First-principles data

Crystal, Symmetry, Case, Method, Result
LiFeSe2, I-42d, transition: Néel, "r2SCAN linear response, mean field", T_N^MFA (linear response) 1308 K
LiMnO2, Pmmn, transition: Néel, r2SCAN+U linear response, T_N^MFA (linear response) 335 K; Curie-Weiss temperature from linear response -361 K; linear-response magnon bandwidth W 47 meV; magnon velocity v_m calculated by the linear-response method 22.4 km/s
Sr2CuO2I2, I4/mmm, -, r2SCAN linear response, T_N^MFA (linear response) 384 K
barium chromium osmium oxide (Ba2CrOsO6), P-6m2, transition: Néel, r2SCAN linear response, T_N^MFA (linear response) 991 K; Curie-Weiss temperature from linear response -931 K; linear-response magnon bandwidth W 219 meV; magnon velocity v_m calculated by the linear-response method 66.3 km/s